Computed values

1. InP [F-43m], interstitial F at the In core of the 90° Shockley partial, Burgers vector 1/6⟨112⟩, line along ⟨110⟩, glide plane (111), core structure: glide set, with the double-period reconstruction, one defect per 16.7 Å of line: HSE06 on r2SCAN geometries (remark: the same calculation in r2SCAN missed its lab check in Si; includes the potential of a charged line, which depends on the cell) binding energy to the dislocation (positive if they attract, Fermi level 0.82 eV above the valence band) 1.60 eV, binding energy to the dislocation (positive if they attract, Fermi level 1.35 eV above the valence band) 0.54 eV
2. amorphous HfO<sub>2</sub>, initial OH coverage 6.7 nm⁻², adsorbed HCl amount 6.7 nm⁻², removal of one surface atom as H2O(g), surface unit cell of 1.20 nm²: HSE06//r2SCAN+rVV10 (remark: not checked against measurements; a rebuilt layer, which a real surface needn't reach; an upper bound; one patch of a glass that a learned potential made) removal energy (at the easiest site found, with any ligands taken from the surface) 0.91 eV
3. amorphous Ga<sub>2</sub>O<sub>3</sub>, Ga atom (bonded to 5 O; to 6 O without the defect; 2.10 Å from the defect) at an O vacancy (charge +2; the missing O was bonded to 4 Ga; nearest metals Ga at 2.1 Å, Ga at 2.2 Å, Ga at 2.3 Å, Ga at 2.5 Å and Ga at 3.4 Å): DFT (r2SCAN) (remark: not checked against measurements; a learned potential made the glass; without the cell's charged background, about 0.2 eV higher per unit of positive charge; with the core hole its sign may differ) initial-state Ga 1s binding-energy shift (relative to its element's mean in the defect-free film) 0.34 eV, initial-state Ga 1s binding-energy shift (relative to the same atom without the defect) 0.65 eV
4. alpha-Al<sub>2</sub>O<sub>3</sub> [R-3c, no. 167], vanadium substitutional on Al, 1×10^20 uncharged defects per cm³, each with 2 unpaired electrons, mean over directions: HSE06 (partly with r2SCAN force constants) + T-matrix and Boltzmann transport (remark: the same calculation in r2SCAN missed its lab check; leaves out scattering by the defect's spin or reorientation) reduction of the lattice thermal conductivity at 300 K 7.4 %, added thermal resistivity at 300 K 2.2 m K/kW
5. oxygen-vacancy–sulfur complex near the interface of an amorphous SiO<sub>2</sub> film on amorphous InGaZnO<sub>4</sub>, at a depth of 6.4 Å in amorphous InGaZnO<sub>4</sub> from interface 1: hybrid DFT (HSE06) (remark: one site in one model; shallow levels aren't counted; the passivant doesn't stay bonded at the defect; includes a wider rearrangement of the stack; a more oxidized form may be more stable) stable charge with the Fermi level at the VBM of amorphous InGaZnO4 6 e, stable charge with the Fermi level at the CBM of amorphous InGaZnO4 0.00 e
6. amorphous In-Zn oxide (In:Zn = 2:1), O atom (bonded to 3 In and 1 Zn; 3.47 Å from the defect) at interstitial H (charge -1; as a hydroxyl; nearest metals In at 2.4 Å, In at 2.5 Å, Zn at 2.6 Å, In at 2.7 Å and In at 2.8 Å): DFT (r2SCAN) (remark: such values missed their lab check; a learned potential made the glass; it may ionize in a larger cell; metals trap two of the electrons, and in HSE06 such forms are almost never as stable as charge +1; includes a lasting rearrangement of the glass) quadrupole coupling C_Q of ¹⁷O 2.78 MHz, field-gradient asymmetry η 0.75
7. HfO<sub>2</sub> in the tetragonal P42/nmc phase with 3.12% strontium and 3.12% tungsten substitution on the cation sublattice, zero stress, one Hf<sub>30</sub>SrWO<sub>64</sub> special quasirandom structure (SQS): HSE06 on r2SCAN+rVV10 geometries (remark: not checked against measurements; the tetragonal cell is distorted, and is tetragonal only on average) calculated band gap (counting any defect levels) 4.40 eV
8. InAl<sub>3</sub>As<sub>4</sub> [P-43m, no. 215], Fe substitutional on Al, alloy with an ordered atomic arrangement: DD-RSH-CAM (remark: less sure for a partly filled d or f shell; this method missed its lab check) transition level above valence band (0/-1) 0.66 eV, transition level below conduction band (0/-1) 1.60 eV
9. intermediate of the gas-phase ligand exchange Sc(Me-amd)Cp2 + Si2H6 → ScHCp2 + CH3NC(CH3)N(CH3)SiH2SiH3, singlet, with both the old and the new bonds; Me-amd: N,N'-dimethylacetamidinate: r2SCAN-D4//ωB97X-D3(BJ) (remark: not checked against measurements) enthalpy at 298 K relative to the separated reactants 45.1 kJ/mol
10. the third transition state in the aqueous oxidation of the Si-Si bond of Si(SiH3)(OH)2-SiH3 (a cluster model of silicon) by H2O2, 2 further explicit waters, etchant at 1 mol/L, multistep oxidation; at this point: Si-O forms, Si-Si breaks, O-O breaks and H transfer: ωB97M-V/SMD//B3LYP-D4 Si-Si Wiberg bond order (bond to the leaving group) 0.69, intrinsic atomic orbital charge on the central Si 1.19 e, intrinsic atomic orbital charge on the leaving Si 0.29 e
11. (0001) surface of β-Si<sub>3</sub>N<sub>4</sub> with 6.0 NH<sub>2</sub> nm⁻² and 6.0 NH nm⁻², etch step (*N)2(*NH)Si(NH2) + HF(g) + H2O(g) → (*N)2SiF(NH2)···*NH2 + H2O(g) (HF adding across the Si-N back bond (to *NH), with H2O as the proton's relay), surface unit cell of 1.50 nm²: r2SCAN+rVV10 (remark: not checked against measurements) co-adsorption energy of both molecules before reaction (negative if bound) -1.50 eV, reaction energy (from the separated reactants to the separated products) 0.50 eV, reaction energy (from the separated reactants to the separated products, at the best site found) 0.20 eV, reaction energy (from the separated reactants to the adsorbed products, before desorption) -0.25 eV
12. Zr(CH<sub>3</sub>C(CH<sub>2</sub>)CH<sub>3</sub>)I3* -> ZrI<sub>3</sub>* + CH<sub>3</sub>C(CH<sub>2</sub>)CH<sub>3</sub>* on D023-ZrAl<sub>3</sub>(110), Al terminated: RPBE//rev-vdW-DF2 (remark: only an estimate, as no saddle converged) activation barrier from the adsorbed reactant 0.47 eV
13. reaction AlH3(N(CH3)3)* → AlH2(N(CH3)3)* + H* on Al-terminated RuAl(100) precovered with 7.4 CO per nm², 1.07 nm² surface supercell: RPBE//rev-vdW-DF2 activation barrier from the adsorbed reactant 1.23 eV, energy of the transition state relative to the gas-phase reactant 0.30 eV, energy of the transition state less that on the clean surface, both relative to the gas 0.74 eV
14. SiF<sub>3</sub>(ads) → SiF<sub>2</sub>(ads) + F(ads) on Ti<sub>5</sub>Si<sub>3</sub>(0001) with mixed Si/Ti termination: r2SCAN+rVV10//rev-vdW-DF2 (remark: the same calculation in rev-vdW-DF2 missed its lab check; run without spin, with rev-vdW-DF2's change with spin added; the program warned about an electronic state) activation barrier from the adsorbed reactant 1.27 eV
15. a-InGaZnO (In:Ga:Zn = 5:1:3), In atom (bonded to 5 O; 3.00 Å from the defect) at an O vacancy (charge +2; the missing O was bonded to 3 In and 1 Zn; nearest metals Zn at 2.2 Å, In at 2.4 Å, In at 2.5 Å, In at 2.6 Å and In at 3.0 Å): DFT (r2SCAN) (remark: such values missed their lab check, which had only other elements; a learned potential made the glass) quadrupole coupling C_Q of ¹¹⁵In 257 MHz, field-gradient asymmetry η 0.23
16. polar orthorhombic (Pca21) HfO2 with Si on 6.25% of the cation sites and Ti on 6.25% of the cation sites, stress-free, one quasi-random Hf28Si2Ti2O64 cell: r2SCAN+rVV10 (remark: not checked against measurements; the polar phase is strongly distorted) lattice constant a 5.300 Å, lattice constant b 4.967 Å, lattice constant c 5.022 Å